Formula & Symmetry & Theory & Result \\
\hline
monoclinic Cl$_{3}$ITl$_{2}$Zn & P2$_{1}$ & PBE & mean distance from I to its nearest neighbour 2.663 Å; mean distance from Cl to its nearest neighbour 2.290 Å \\
orthorhombic CdClI$_{3}$Rb$_{2}$ & Immm & PBEsol & mean distance from I to its nearest neighbour 2.926 Å \\